Calculated properties

(101) scheelite-type hafnium germanate surface, t_film = 4.4 Å by HSE06 -> calculated direct gap E_g,dir 5.313 eV
Al2Cu4TiSc (P4/mmm), neutral v_Sc, 32-atom supercell, elemental reference states by GGA-PBEsol -> E_f 2.76 eV
HfTiS2Se2 (C2/m), sheet, 1 layer by r²SCAN -> ionisation energy 5.82 eV
dibismuth tritelluride, neutral v_Bi (5-fold site) in a sheet, 30-atom simulation cell, Bi-rich chemical potentials by r²SCAN+D3(BJ) (remark: doubtful: it includes the strain energy of another functional's geometry) -> E_f 1.93 eV
Pd4YSr3 (Cm) by GGA-PBEsol (remark: doubtful: it relaxed to a cell whose proportions differ from the given one's by over 8%) -> density of states N(E) averaged over approximately E_F ± 0.4 eV 0.414 states/eV per atom, energy of mixing ΔE_mix (reference states: YPd and SrPd, both in space group Cmcm) 32.88 meV atom⁻¹
Mg2AgAuIn2Te6 (P1) by HSE06 -> calculated E_gap 0.94 eV
iron(III) arsenate (P-1) by r²SCAN -> a-axis length 5.301 Å, lattice constant b 5.397 Å, c-axis lattice parameter 6.509 Å
(110) zinc-blende beryllium monoxide surface, t_film = 8.1 Å by GGA-PBEsol -> CBM depth below vacuum 1.48 eV; vs experimental value: BeO (P63mc): electron affinity 1.5 eV
Ga3RhSc4, thin film exposing the (110) face, ≈9 Å thick, Ga → Sn substitution at the outermost Ga sites by HSE06 -> density of states N(E) averaged over approximately E_F ± 0.2 eV 0.619 states/eV per atom
L12 AlCu3 by r²SCAN -> density of states N(E) averaged over approximately E_F ± 0.4 eV 0.285 states/eV per atom
titanium trisulphide (Cmcm), ultrathin sheet, 1L by r²SCAN+D3(BJ) -> cleaving energy 0.37 J/m^2
Hf4ZrFe5 (P4/mmm) by GGA-PBEsol -> V/N 14.9 Å^3/atom